formula; system; theory; remark; activation energy Ea with respect to the adsorbed reactant state [eV]; barrier height relative to the separated reactants [eV]; reverse barrier height measured from the adsorbed product state [eV]
α-cristobalite SiO2(101) with 4.9 single silanols per nm²; "etch step (*O)3SiF + HF(g) + H2O(g) → (*O)2SiF2 + *OH + H2O(g) (HF breaking the Si-O back bond, with H2O as the proton's relay; biaxially strained by -2%), 1.57 nm² cell"; RPBE//r²SCAN+rVV10; r2SCAN+rVV10 missed its lab check on barriers; 1.72; 1.01; 0.78